Calculated properties

* Rh5Ge3 (Pbam): DFT (r2SCAN) real part of the dielectric function at 633 nm -0.05, ε2 at 633 nm 27
* Fe3Rh4Ga (P4/mmm): DFT (r2SCAN) reflectivity for light of wavelength 450 nm 57 %, reflectivity for light of wavelength 550 nm 55 %, reflectivity for light of wavelength 633 nm 56 %, reflectivity for light of wavelength 650 nm 56 %
* Ca2Pd2Al (Immm): DFT (r2SCAN) width of the hyperbolic frequency range 0.00 eV, absorptive part ε2 of the interband dielectric function averaged from 800 to 2500 nm 34
* Tl3ReClF6 (P4/mbm): DFT (r2SCAN) average electron effective mass 0.59 m₀
* Ca4Au5Si2 (P2/m): DFT (r2SCAN) (remark: metallic, and in good metals electrons carry most of the heat) Pugh ratio (K/G) 2.86, longitudinal sound velocity 3.35 km/s, speed of sound (transverse waves) 1.64 km/s, mean acoustic wave velocity 1.84 km/s, θD 194 K, glass limit of κ_lat 0.46 W/m·K
* Ag4Au3Ga2 (C2/m): DFT (r2SCAN) density of states at the Fermi level 0.25 per eV per atom
* KSr2NbO5 (Immm): DFT (r2SCAN) EFG tensor eigenvalue Vzz for K 3.14 ×10²¹ V/m², electric field gradient asymmetry η at the potassium nucleus 0.03, unsigned quadrupole coupling constant (QCC) of K 4.57 MHz, K NQR frequency ν_NQR (highest line) 2.29 MHz, EFG tensor eigenvalue Vzz for Sr 6.09 ×10²¹ V/m², electric field gradient asymmetry η at the strontium nucleus 0.61
* FrNaH2 (P4/nmm): DFT (r2SCAN) hole effective mass in the ab plane 1.0 m₀
* La2AsTe (R-3m): r²SCAN+rVV10 real part of the dielectric function at 633 nm 7.1, ε2 at 633 nm 1.6
* Ba2Sc2Sb2P (I4/mmm): r²SCAN+rVV10 mean atoms-in-molecules (AIM) basin volume for Ba 31.7 Å3, mean atoms-in-molecules (AIM) basin volume for Sc 12.3 Å3, mean atoms-in-molecules (AIM) basin volume for Sb 50.5 Å3, mean atoms-in-molecules (AIM) basin volume for P 27.6 Å3
* SrSnSi (C2/m): DFT (r2SCAN) Sr 4d PDOS at EF (states/eV/Sr atom) 0.17, Sn 5s PDOS at EF (states/eV/Sn atom) 0.005, Sn 5p PDOS at EF (states/eV/Sn atom) 0.11, Si 3p PDOS at EF (states/eV/Si atom) 0.087
* La2FeAl4Ge2 (I4/mmm): DFT (r2SCAN) unsigned quadrupole coupling constant (QCC) of Ge 13.7 MHz, Ge NQR frequency ν_NQR (highest line) 2.27 MHz